Calculated properties

SOGGA gives a (100) slab of YMn₂PN in No. 63 (7.1 Å film) a net moment of 1.02 μB/atom.
r²SCAN predicts that a (0001) film of TiCo3 (about 8 Å thick) (remark: doubtful) has a net moment of 0.77 μB/atom.
r²SCAN gives a (100) slab of Mn₄RhCo₃ in No. 139 (10.1 Å film) a net moment of 2.40 μB/atom.
vdW-DF-cx predicts that a (001) slab of Ba₂CuP₂O₈ in No. 12 (19.8 Å film) (remark: not the ground state) has a net moment of 0.02 μB/atom.
GGA-PBEsol gives a (101̄0) slab of CoPt in No. 164 (6.9 Å film) (remark: doubtful: the cells may differ in a second way, such as a distortion that only some of them made, so their differences needn't come from the stated change) a net moment of 1.09 μB/atom.
r²SCAN gives a (112̄0) slab of NiAg₂Al₅ in No. 160 (4.3 Å film) a net moment of 0.07 μB/atom.
r²SCAN predicts that a (110)-oriented slab of Mn₂CoZn (about 8 Å thick, with Hg for the outermost Zn) has a net moment of 2.15 μB/atom.
r²SCAN gives Mn2Fe2Ni3 in Imm2 a net moment of 2.14 μB/atom.
r2SCAN+rVV10 predicts that FePt2Pd2Ni3 in P2/m has a net moment of 0.88 μB/atom.
HSE gives Ca₆CoNiMn₂O₁₂ in No. 155 (remark: not the ground state) a net moment of 0.50 μB/atom.
HISS gives a (112̄0) slab of La₂NiTiO₆ in No. 148 (8.3 Å film) (remark: not the ground state) a net moment of 0.20 μB/atom.
HISS gives CeTeCl in No. 129 a net moment of 0.33 μB/atom.
HSE predicts that a (101)-oriented slab of Ta₃WMn₂ (about 12 Å thick ({310} on the underlying cubic axes), with Cr for the outermost Mn) has a net moment of 0.29 μB/atom.
HISS predicts that a (010) slab of Fe₂Pt₃Al in No. 65 (17.5 Å film) has a net moment of 1.20 μB/atom.
HSE predicts that a (11-20) film of Gd2O3 (about 7 Å thick, with Ga for the outermost Gd) has a net moment of 1.40 μB/atom.
GGA-PBEsol gives a (110) slab of Mn₄FePtNi₄ in No. 83 (14.1 Å film) (remark: doubtful: the cells may differ in a second way, such as a distortion that only some of them made, so their differences needn't come from the stated change) a net moment of 2.09 μB/atom.